Computed values

KAgTe (P6₃/mmc, no. 194) by r2SCAN+rVV10 → mean Bader basin volume (K) 21.2 Å³, mean Bader basin volume (Ag) 27.4 Å³, mean Bader basin volume (Te) 43.5 Å³
Mg2Ga7 (P-31m) by DFT-r2SCAN → mean Bader basin volume (Mg) 7.0 Å³, mean Bader basin volume (Ga) 22.1 Å³
TbFe₅P₃ (Pnma, no. 62) by DFT-r2SCAN → mean Bader basin volume (Tb) 14.9 Å³, mean Bader basin volume (Fe) 11.0 Å³, mean Bader basin volume (P) 16.7 Å³
Ba₅SnBi₂ (Pnma, no. 62) by r2SCAN+rVV10 → mean Bader basin volume (Ba) 33.7 Å³, mean Bader basin volume (Sn) 58.6 Å³, mean Bader basin volume (Bi) 61.9 Å³